## AgNiLa(2 1 0) surface (No. 62), spin polarisation off
DFT (r2SCAN) results
surface energy: 0.91 J/m²

## CaPtIn2 (Cmcm), (170) surface
DFT (r2SCAN) results
surface energy: 0.88 J/m²

## CNSOF5(0 1 -1) surface (No. 2)
r²SCAN+rVV10 results
surface energy: 0.14 J/m²

## Zr4GaP (P4/mcc), (201) surface
r²SCAN+rVV10 results
surface energy: 2.29 J/m²

## MgCd7Al8Sb8Te8 (P1), (2-15) surface
DFT (r2SCAN) results
surface energy: 0.43 J/m²

## In2GaP3 (I-4m2), (001) surface
DFT (r2SCAN) results
surface energy: 0.97 J/m²

## GdRuIn5 (P4/mmm), (001) surface
r²SCAN+rVV10 results
surface energy: 1.18 J/m²

## AuCu3-type Sn3Pr(1 1 0) surface
r²SCAN+rVV10 results
surface energy: 0.78 J/m²

## BaAg3Zn2 (P6/mmm), (11-22) surface
r²SCAN+rVV10 results
surface energy: 0.97 J/m²

## Ni4CaB(21-30) surface (No. 191), spin polarisation off
DFT (PBEsol) results
surface energy: 2.10 J/m²

## palladium metaarsenate(10-12) surface (No. 162)
DFT (r2SCAN) results
surface energy: 1.02 J/m²

## tetragonal calcium titanate perovskite(2 1 1) surface
DFT (r2SCAN) results
surface energy: 1.24 J/m²

## lead hafnate(1 2 0) surface (No. 87)
DFT (r2SCAN) results
surface energy: 0.39 J/m²

## Zr6Co2N (P21/c), (10-2) surface, no spin
DFT (r2SCAN) results
surface energy: 1.92 J/m²

## MgCl6(1 1 -2) surface (No. 12)
r²SCAN+rVV10 results
surface energy: 0.21 J/m²

## Mn3N(11-21) surface (No. 182)
DFT (r2SCAN) results
surface energy: 1.58 J/m²

## IrTiZr(2 1 1) surface (No. 74)
DFT (r2SCAN) results
surface energy: 2.27 J/m²

## fluorite-type Sn2Pt(1 1 0) surface
DFT (LDA) results
surface energy: 0.81 J/m²

## SrGa2O4 (P21/c), (010) surface
DFT (r2SCAN) results
surface energy: 1.24 J/m²

## Al2BiSb (I-42d), (211) surface
r²SCAN+rVV10 results
surface energy: 0.73 J/m²

## Zr2O(0001) surface (No. 164)
DFT (r2SCAN) results
surface energy: 1.30 J/m²

## YZr4N4 (I4/m), (100) surface
DFT (r2SCAN) results
surface energy: 1.86 J/m²

## Sn2CdAs2(1 0 3) surface (No. 141)
r²SCAN+rVV10 results
surface energy: 0.51 J/m²

## SnBi3S6(0 2 1) surface (No. 36)
r²SCAN+rVV10 results
surface energy: 0.40 J/m²